Simulation summary

formula, system, method, remark, "adatom binding energy Eb, free-atom reference (positive = bound) [eV]"
a single Ti adatom on bare monoclinic HfO2(-111), unreacted with the surface, GGA-PBEsol, the same calculation in r2SCAN+rVV10 missed its lab check; rests on an intact structure that is metastable against reacting with the surface, 3.18
"a single Nb adatom on bare tetragonal W2N(001), of the β-Mo2N type", unreacted with the surface, r2SCAN+rVV10, "this method missed its lab check; rests on an intact structure that is metastable against reacting with the surface; the slab's magnetism may be an artefact; the surface is metastable, as it has a lower form", 5.63
"single W adatom on Si(100)-(2×1), with one OH and one H on each dimer, and every OH on the same side of the row", with any surface reaction taken into account, r2SCAN+rVV10, "this method missed its lab check; may include a change of the surface itself; an atom lies within the surface; it reacts with the surface, and a lower structure may well be missing", 5.10
a single Pd adatom on bare InP(110), including any reaction with the surface, rev-vdW-DF2, "the same calculation in r2SCAN+rVV10 missed its lab check; an atom lies within the surface; it reacts with the surface, and a lower structure may well be missing", 3.49
lone Pd ad-atom on Pt(111), prior to any reaction with the substrate, GGA-PBEsol, the same calculation in r2SCAN+rVV10 missed its lab check, 3.67
a single Zn adatom on Cu(111), unreacted with the surface, r2SCAN+rVV10, this method missed its lab check, 1.52
single adatom of Fe on a one-layer-thick MoTe2 sheet, prior to any reaction with the substrate, GGA-PBEsol, the same calculation in r2SCAN+rVV10 missed its lab check; an atom lies within the surface, 4.31
single Co adatom on α-cristobalite SiO2(101) with 4.9 Si-H per nm², prior to any reaction with the substrate, HSE06+D3(BJ)//r2SCAN+rVV10, the same calculation in r2SCAN+rVV10 missed its lab check; rests on an intact structure that is metastable against reacting with the surface, 0.06
Au adatom on single-layer 1T-SnS2, prior to any reaction with the substrate, rev-vdW-DF2, the same calculation in r2SCAN+rVV10 missed its lab check; rests on an intact structure that is metastable against reacting with the surface, 1.59
single adatom of Zn on a one-layer-thick MoSe2 sheet, prior to any reaction with the substrate, rev-vdW-DF2, the same calculation in r2SCAN+rVV10 missed its lab check, 0.16
"lone Mn ad-atom directly on RuAl(110), with no layer in between", prior to any reaction with the substrate, RPBE, the same calculation in r2SCAN+rVV10 missed its lab check, 2.96